surface product of Ru(tmm)(CO)<sub>3</sub> + O-H* → O-Ru(CO)<sub>3</sub>(tmm·H)* on a-TiO<sub>2</sub> with 4.1 OH sites per square nanometer, reaction Ru(CO)3(tmm·H)* + H2 → RuH(CO)3(tmm·H)* + H* (with that H on an atom that held the fragment, and then RuC7H8O3 leaves to the gas), in-plane cell area 1.46 nm²
functional: HSE06-D3(BJ)//r2SCAN+rVV10
remark: not checked against measurements; a lower path may exist; one patch of a glass that a learned potential made
barrier height measured from the adsorbed state: 1.19 eV
E<sub>TS</sub> − E(separated reactants): 1.09 eV

Si(100)-(2×1) with H-Si-Si-H surface dimers, reaction Si-H* + Ti(NMe2)4 → Si-Ti(NMe2)3* + HNMe2 (ligand exchange on a hydrogen-ended surface), in-plane supercell area 1.18 nm²
functional: r2SCAN+rVV10
remark: not checked against measurements; a lower path may exist
ΔE‡ (from the adsorbed state): 0.59 eV
saddle-point energy relative to the separated reactants: -0.04 eV
reverse activation barrier measured from the adsorbed final state: 0.29 eV
overall energy barrier including desorption (largest rise from any state to a later one): 0.59 eV

Cl-covered W(110) (5.3 Cl atoms per nm² on the terrace), etch step *WO2Cl + *Cl → WO2Cl2(g) (the W is an adatom, and takes Cl from the terrace), 1.13 nm² slab cell
functional: r2SCAN+rVV10
remark: not checked against measurements; a higher saddle may lie on the way
reaction barrier: 1.11 eV
reverse reaction barrier with the products still adsorbed: 0.10 eV
overall barrier including desorption (largest rise from any state to a later one): 4.55 eV

Si-H/NH-terminated β-Si<sub>3</sub>N<sub>4</sub>(0001) (6.0 and 6.0 nm⁻², respectively), reaction Si-H* + HfCl4 → Si-HfCl3* + HCl, in-plane cell area 1.50 nm²
functional: rev-vdW-DF2//r2SCAN+rVV10
remark: r2SCAN+rVV10 missed its lab check on barriers
barrier height measured from the adsorbed state: 2.18 eV
E<sub>TS</sub> − E(separated reactants): 1.61 eV

methylated amorphous SiO2 (a model of SiOCH), with 2.8 Si-CH3 and 1.4 OH per nm², reaction O-H* + APTES → O-Si(OEt)2(C3H8N)* + EtOH (APTES = (3-aminopropyl)triethoxysilane), 1.45 nm² cell
functional: rev-vdW-DF2//r2SCAN+rVV10
remark: r2SCAN+rVV10 missed its lab check on barriers; one patch of a glass that a learned potential made; the slab may have a lower form
barrier height measured from the adsorbed state: 1.13 eV
E<sub>TS</sub> − E(separated reactants): -0.16 eV

bare Rh(111), reaction AlHMe2 → AlMe2* + H* (dissociative adsorption), 0.99 nm² cell
functional: RPBE//r2SCAN+rVV10
remark: r2SCAN+rVV10 missed its lab check on barriers; a higher saddle may lie on the way; its electronic state is in doubt; r2SCAN+rVV10's magnetism here may be an artefact; the saddle covers only a later part of the step
activation energy from the start of the reaction path: 0.04 eV
saddle-point energy relative to the separated reactants: -1.93 eV

Si<sub>4</sub>O<sub>5</sub>N<sub>2</sub> (amorphous), reaction Si-N + NH3 → Si-NH2 + H-N of one molecule with one Si-N bond, one site selected as typical, initial bond length 1.71 Å, attacked Si linked to 1 O and 3 N, leaving-group N to 3 Si at 113° and 119° to the bond being broken
functional: PBE0-D3(BJ) on r2SCAN+rVV10 geometries
remark: barely checked against measurements; a learned potential made the glass; other bonds change too; probably about 0.2 eV too low, to judge by coupled cluster on molecules; includes the molecule's move from another atom, where it may react more easily; the attacked bond doesn't fully break
transition-state energy above the molecule's lowest state beside the bond: 2.55 eV

bare Ru(0001), reaction Al(iBu)3 → C12H26Al* + H* (by C-H scission; Al(iBu)3 = triisobutylaluminium), 1.57 nm² cell
functional: r2SCAN+rVV10
remark: this method missed its lab check on barriers; a lower path may exist
barrier height measured from the adsorbed state: 0.48 eV
E<sub>TS</sub> − E(separated reactants): -2.74 eV

pristine Mo(110), reaction BuSH → C4H9S* + H* (by C-H scission; BuSH = butanethiol), in-plane cell area 1.12 nm²
functional: optB88-vdW//r2SCAN+rVV10
remark: r2SCAN+rVV10 missed its lab check on barriers
barrier height measured from the adsorbed state: 0.74 eV
E<sub>TS</sub> − E(separated reactants): -1.11 eV

(2×1) Si<sub>0.5</sub>Ge<sub>0.5</sub>(100) with one hydrogen atom chemisorbed on each atom of the surface dimers, etch step (*Si)2(*SiH)Ge(OH) + H2O(g) → (*Si)2Ge(OH)2 + *SiH2 (H2O breaking the Ge-Si dimer bond), at the germanium atom that originally has one 1.81 Å Ge-O bond and 2.40, 2.42 and 2.46 Å Ge-Si bonds, losing the 2.46 Å bond, 1.22 nm² per cell
functional: HSE06-D3(BJ)//r2SCAN+rVV10
remark: r2SCAN+rVV10 missed its lab check on barriers; one random arrangement of the alloy
barrier height ΔE‡ above the adsorbed pre-reaction complex: 1.50 eV
relative TS energy (separated reactants = 0): 1.02 eV
E<sub>a</sub>,rev: 1.25 eV

a-Al<sub>2</sub>O<sub>3</sub> slab with 7.2 surface OH per nm², reaction SnCl4 → SnCl3* + Cl*, in-plane cell area 1.11 nm²
functional: optB88-vdW//r2SCAN+rVV10
remark: r2SCAN+rVV10 missed its lab check on barriers; one patch of a glass that a learned potential made; other bonds change too; the slab has a lower form
barrier height measured from the adsorbed state: 0.52 eV
E<sub>TS</sub> − E(separated reactants): -0.98 eV

otherwise H-covered Ge(001)-2×1, reaction SiCl4(g) → SiCl3* + Cl* (dissociative adsorption) at the two atoms of one dimer (bare Ge and bare Ge), 2.56 nm² cell
functional: r2SCAN+rVV10
remark: this method missed its lab check on barriers
ΔE‡ (from the adsorbed state): 0.50 eV
saddle-point energy relative to the separated reactants: 0.07 eV
E<sub>a</sub>,rev: 1.86 eV
energetic span of the reaction path (largest rise from any state to a later one): 0.50 eV

pristine Cu(111), reaction SiMe2(NMe2)2 → SiMe2(NMe2)* + NMe2* (SiMe2(NMe2)2 = bis(dimethylamino)dimethylsilane), in-plane cell area 0.88 nm²
functional: rev-vdW-DF2//r2SCAN+rVV10
remark: r2SCAN+rVV10 missed its lab check on barriers; a lower path may exist; crowded by its periodic images
barrier height measured from the adsorbed state: 1.39 eV
E<sub>TS</sub> − E(separated reactants): 0.62 eV

hydrogen-covered Si(001)-(2×1) surface, apart from the reaction site, with one carbon atom in the nearest equivalent top-layer site that has no bond to the reaction site, reaction Cl* + H* → HCl(g) (recombinative desorption) at neighbouring atoms of two dimers in one row (Si-Cl and Si-H), in-plane supercell area 2.36 nm²
functional: RPBE//r2SCAN+rVV10
remark: r2SCAN+rVV10 missed its lab check on barriers; a lower path may exist
energy barrier: 2.72 eV
reverse activation barrier measured from the adsorbed final state: -0.12 eV
overall energy barrier including desorption (largest rise from any state to a later one): 2.84 eV

ScF3(100) at its fivefold site, ligand transfer F* + AlCl(CH3)2 → Cl* + AlF(CH3)2, which hands Cl to a top Sc atom (originally bonded to 5 F), 1.62 nm² cell
functional: rev-vdW-DF2//r2SCAN+rVV10
remark: r2SCAN+rVV10 missed its lab check on barriers; a lower path may exist; no saddle was found
barrier height measured from the adsorbed state: 1.81 eV

disordered RuO<sub>2</sub> on Ru(0001) with an OH density of 3.8 nm⁻² (ruthenium native-oxide model), reaction HfCl4 → HfCl3* + Cl*, in-plane cell area 1.57 nm²
functional: rev-vdW-DF2//r2SCAN+rVV10
remark: r2SCAN+rVV10 missed its lab check on barriers; from a constrained structure, not a true saddle; includes a change of the surface's moments; its electronic state is in doubt; one patch of a glass that a learned potential made
barrier height measured from the adsorbed state: -0.01 eV